## OH-covered m-HfO<sub>2</sub>(-111) (terminal hydroxyls: 2.3 nm⁻², bridging hydroxyls: 2.3 nm⁻²), reaction Hf(NEtMe)4 → Hf(NEtMe)3* + NEtMe* (with further changes of bonds; Hf(NEtMe)4 = tetrakis(ethylmethylamido)hafnium), A = 1.31 nm² per cell
rev-vdW-DF2//r2SCAN+rVV10 results
remark: r2SCAN+rVV10 missed its lab check on barriers; crowded by its periodic images
activation barrier from the adsorbed state: 0.66 eV
TS energy relative to separated reactants: -1.11 eV

## amorphous SiO<sub>2</sub> with 4.1 OH/nm², reaction O-H* + Ru(EtCp)2 → O-Ru(EtCp)* + EtCpH (Ru(EtCp)2 = bis(ethylcyclopentadienyl)ruthenium) at a full inhibitor layer of (3-aminopropyl)triethoxysilane (bound by APTES + H* → SiC7H18NO2* + C2H6O; 1.4 per nm²), less one molecule per cell,, supercell area 1.45 nm², p<sub>gas</sub> = 10 Pa
transition-state theory on HSE06-D3(BJ)//r2SCAN+rVV10 results
remark: not checked against measurements; one patch of a glass that a learned potential made; the slab has a lower form; with estimated vibrations
log10(r<sub>net</sub> / s⁻¹) per site at 150 °C, competing reactions neglected: -20.3
log10(r<sub>net</sub> / s⁻¹) per site at 250 °C, competing reactions neglected: -17.0

## bare TiN(100), reaction [C9H15N2]* + Ru(tmm)(CO)3 → [C9H15N2]Ru(tmm)(CO)2* + CO (Ru(tmm)(CO)3 = tricarbonyl(trimethylenemethane)ruthenium) at a full inhibitor layer of 1,3-diisopropylimidazol-2-ylidene (bound by IiPr → C9H15N2* + ½ H2; 1.7 per nm²), 1.78 nm² cell
optB88-vdW//r2SCAN+rVV10 results
remark: not checked against measurements; from a constrained structure, not a true saddle; its electronic state is in doubt
TS energy relative to separated reactants: 3.63 eV
activation barrier from the adsorbed state: 4.61 eV

## bare tungsten(110), HfCl4 adsorbed on a full inhibitor layer of FC6H4NH2 (bound by FC6H4NH2 → C6H5NF* + ½ H2; 2.7 per nm²), less one molecule per cell,, supercell area 1.48 nm², p<sub>gas</sub> = 10 Pa
transition-state theory on optB88-vdW//r2SCAN+rVV10 results
remark: not checked against measurements; with estimated vibrations
log10 of the fractional coverage of physisorbed or chemisorbed intact molecules in equilibrium with the gas at 250 °C, not counting reactions: 0.0

## bare ruthenium(0001), HfCl4 adsorbed on a full inhibitor layer of imidazole (bound by imidazole → C3H3N2* + ½ H2; 4.4 per nm²), supercell area 1.57 nm², p<sub>gas</sub> = 10 Pa
transition-state theory on rev-vdW-DF2//r2SCAN+rVV10 results
remark: not checked against measurements; with estimated vibrations
log10 of the fractional coverage of physisorbed or chemisorbed intact molecules in equilibrium with the gas at 250 °C, not counting reactions: -0.5

## model Ru native oxide: disordered RuO<sub>2</sub> overlayer on Ru(0001), 3.8 OH per nm², reaction Ru(chd)(CO)3 → RuC9H8O3* (in which its C bonds to the surface's O; Ru(chd)(CO)3 = tricarbonyl(1,3-cyclohexadiene)ruthenium), supercell area 1.57 nm², p<sub>gas</sub> = 10 Pa
transition-state theory on rev-vdW-DF2//r2SCAN+rVV10 results
remark: this method missed its lab check on sticking probabilities; a lower, reacted state exists; its electronic state is in doubt; one patch of a glass that a learned potential made; the product can fall back, so it assumes a further step that takes 1 s
log10(r<sub>net</sub> / s⁻¹) per site at 150 °C, competing reactions neglected: -3.1
log10(r<sub>net</sub> / s⁻¹) per site at 250 °C, competing reactions neglected: -5.6
log10(r<sub>net</sub> / s⁻¹) per site at 350 °C, competing reactions neglected: -7.2
log10(r<sub>net</sub> / s⁻¹) per site at 450 °C, competing reactions neglected: -8.4

## bare copper(111), reaction Ru(tmm)(CO)3 → Ru(tmm)(CO)2* + CO* (Ru(tmm)(CO)3 = tricarbonyl(trimethylenemethane)ruthenium) at a full inhibitor layer of 1,3-dimethylimidazol-2-ylidene (bound by IMe → C5H7N2* + ½ H2; 3.4 per nm²), less one molecule per cell,, supercell area 1.48 nm², p<sub>gas</sub> = 10 Pa
transition-state theory on r2SCAN+rVV10 results
remark: not checked against measurements; the inhibitors move aside, over an unknown barrier; with estimated vibrations
log10 of the pre-exponential factor for the reaction from the adsorbed state in s⁻¹ at 250 °C: 12.6
common logarithm of the forward reaction rate coefficient (per second, from the adsorbed state) at 250 °C: 6.5
log10 of the reverse rate constant in s⁻¹ at 250 °C: 6.8
log10 of the site-normalised forward rate (s⁻¹) at 250 °C, reverse step neglected: -2.4